Computed values

PET-MAD (a learned potential) run on S hopping along Sn(for Si³⁺)-Se(for O)-Ge(for Si⁴⁺) at a Si(111)/SiO2 interface, model C (across 34: Si-O-Si 150°) finished: ΔE of the hop = -0.372 eV, activation energy for migration = 0.295 eV
r²SCAN run on Sb for Si in plane 1 (site 3, with 4 Ti and 3 Si as neighbours) at a contact of amorphous Ti0.62Si0.38 on Si, sample 2 finished: dopant-induced volume change = 8.04 Å³, residual energy following removal of the dopant impurity = 0.00040 eV, size of the volume change retained after the dopant is taken out = 0.067 Å³
PET-MAD (a learned potential) run on Ge hopping along Si⁴⁺-O-Si⁴⁺ in amorphous SiO2, model G (across 42: Si-O-Si 152°) finished: ΔE of the hop = 0.141 eV, activation energy for migration = 1.38 eV
PET-MAD (a learned potential) run on Σ = 5 (210) grain boundary in pure rhodium finished: grain boundary energy = 1.37 J/m², excess volume ΔV/A = 0.352 angstrom
r2SCAN (VASP) run on oxygen adsorbed on Cu(111) strained by +8% finished: adsorption energy of atomic oxygen at 1/4 monolayer coverage = -1.96 eV, differential adsorption energy of oxygen on going from 1/4 to 1/2 monolayer = -1.03 eV, O adsorption energy (θ = 1/2 → 1 ML) = 0.276 eV, Φ(1/4 ML) − Φ(clean) = 0.71 eV, ν⊥(O) at 1/4 ML = 405 1/cm
r²SCAN run on Σ = 5 (210) copper grain boundary with sulfur segregated to the tight substitutional site finished: mean segregation energy ΔE_seg per point defect = -1.27 eV, excess volume ΔV/A = 1.36 angstrom, specific resistance AR = 0.8624 fΩ m²
PET-MAD (a learned potential) run on Ru(21-30) GB with one S_Ru at the expanded site and another at the compressed site finished: mean segregation energy ΔE_seg per point defect = -1.13 eV, grain boundary energy = 0.316 J/m², excess volume ΔV/A = 1.12 angstrom
HSE run on P diffusing via the Si²⁺-O-Si³⁺ path across site 24 (∠Si-O-Si = 152°) in model B of the Si(001)/SiO2 interface finished: E_f (relative to the atom in c-Si) = 3.09 eV, ΔE of the hop = 0.121 eV, activation energy for migration = 0.808 eV
a tunnelling model on r2SCAN (our DFT code, unrelaxed, k points: 4) run on a-Co0.50Si0.50/Si (contact sample 2, dopant: Ga_Si, plane 4, site 2, NN: 4 Si) finished: log10 of the specific contact resistivity in Ω·cm² = -9.41
HSE run on Ar migration along the C–Si²⁺–O path at the Si(001)/SiO2 interface, with C replacing Si⁰ (model A, entry 15, Si–Si bond length 2.34 Å, Si–O–Si angle 138°) finished: E_f (relative to the atom in c-Si) = -5.03 eV, activation energy for migration = 0.229 eV
PET-OMATPES (a learned potential) run on a Σ11(113) grain boundary in Co with B in hole 1 and B for its roomy atom finished: mean segregation energy ΔE_seg per point defect = -1.13 eV, grain boundary energy = -2.96 J/m², excess volume ΔV/A = 1.04 angstrom
r²SCAN run on a-Ti0.50(Si,Ge)0.50/Si0.5Ge0.5 contact sample #17 with Si-site C (plane 1, site #1, neighbors 1 × Ti, 1 × Ge, 3 × Si) finished: dopant-induced volume change = -16.4 Å³, residual energy following removal of the dopant impurity = 0.00046 eV, size of the volume change retained after the dopant is taken out = 0.35 Å³